[r²SCAN] orthorhombic FeGa₂Sn [Pnma]: calculated energy gap = 0.0 eV
[r²SCAN+U+rVV10] trigonal TiMoF₈ [P3̄] (remark: the magnetic order is undecided): net magnetization = 0.1 μ_B/atom